Compound	Space group	Functional	Volume [Å³/atom]
tetragonal ordered CdTe0.5Se0.5	P-4m2, #115	OFR2	31
tetragonal Ag2 Cu1 Pd1	I4/mmm, #139	optB88-vdW	16